{"compound": "MgAl3NOF12", "space_group": "R3m", "method": "HSE", "computed minimum direct band gap [eV]": 3.97}
{"compound": "4H-SnS2", "space_group": "P63mc", "method": "r2SCAN+rVV10", "computed minimum direct band gap [eV]": 1.85, "lab value": "SnS2 (CdI2 type, P-3m1): smallest direct gap 2.88 eV (single crystal, forbidden direct transitions, optical absorption)"}
{"compound": "In2C3Te3", "space_group": "#156", "method": "HSE", "computed minimum direct band gap [eV]": 0.11}
{"compound": "Te2O5", "space_group": "P21", "method": "HSE", "computed minimum direct band gap [eV]": 3.36, "density ρ [g/cm^3]": 5.51, "E_compound − E_competing phases [meV per atom]": -13, "lab value": "density 5.69 g/cm³"}
{"compound": "Cd6InSb4I3", "space_group": "#225", "method": "r2SCAN+rVV10", "computed minimum direct band gap [eV]": 1.00}
{"compound": "Zn3W3O8", "space_group": "#8", "method": "r2SCAN+U", "computed minimum direct band gap [eV]": 1.68, "computed band gap with SOC [eV]": 1.43}
{"compound": "Ca7Pd3O12", "space_group": "#5", "method": "r²SCAN", "computed minimum direct band gap [eV]": 1.93}
{"compound": "AlTiO2(BO3)", "space_group": "#14", "method": "r2SCAN+U", "computed minimum direct band gap [eV]": 3.25}
{"compound": "La3Bi5Tc8O40", "space_group": "#1", "method": "r2SCANh", "computed minimum direct band gap [eV]": 2.90, "computed band gap with SOC [eV]": 2.89, "density ρ [g/cm^3]": 5.36, "E_compound − E_competing phases [meV per atom]": 21}
{"compound": "CsYO2", "space_group": "#166", "method": "HSE", "computed minimum direct band gap [eV]": 4.20, "computed band gap with SOC [eV]": 3.99}
{"compound": "SnSbTe3", "space_group": "#148", "method": "HSE", "computed minimum direct band gap [eV]": 0.60, "density ρ [g/cm^3]": 5.67, "E_compound − E_competing phases [meV per atom]": 50}
{"compound": "GaAsHI", "space_group": "#156", "method": "HSE", "computed minimum direct band gap [eV]": 1.07, "computed band gap with SOC [eV]": 0.74}
{"compound": "LuTa7O19", "space_group": "P-6c2", "method": "HSE", "computed minimum direct band gap [eV]": 4.88}
{"compound": "SrCaSn", "space_group": "F-43m", "method": "r²SCAN", "computed minimum direct band gap [eV]": 0.84}
{"compound": "Be5PoTe4", "space_group": "#119", "method": "HSE", "computed minimum direct band gap [eV]": 2.59}
{"compound": "AcN", "space_group": "#186", "method": "HSE", "computed minimum direct band gap [eV]": 1.56}
{"compound": "MgAs2", "space_group": "#98", "method": "HSE", "computed minimum direct band gap [eV]": 1.50}
{"compound": "Al2BiAs", "space_group": "I-42d", "method": "r²SCAN", "computed minimum direct band gap [eV]": 1.15, "computed band gap with SOC [eV]": 0.85}
{"compound": "Sc2Si4O11", "space_group": "#15", "method": "HSE", "computed minimum direct band gap [eV]": 6.78}
{"compound": "WO3", "space_group": "#157", "method": "HSE", "computed minimum direct band gap [eV]": 4.29, "lab value": "WO3 (P21/c): smallest direct gap 3.5 eV (direct optical gap, photoelectrochemical)"}
{"compound": "Sn3O4", "space_group": "#14", "method": "HSEsol", "computed minimum direct band gap [eV]": 2.71, "density ρ [g/cm^3]": 6.26, "E_compound − E_competing phases [meV per atom]": 32}
{"compound": "Ge2As2Te5", "space_group": "#156", "method": "HSE", "computed minimum direct band gap [eV]": 0.12}
{"compound": "ZnSnO2", "space_group": "#84", "method": "r2SCAN+rVV10", "computed minimum direct band gap [eV]": 0.74}
{"compound": "ordered Ga0.625Al0.375As", "space_group": "#81", "method": "HSEsol", "computed minimum direct band gap [eV]": 1.89, "computed band gap with SOC [eV]": 1.68, "density ρ [g/cm^3]": 4.77, "E_compound − E_competing phases [meV per atom]": 4}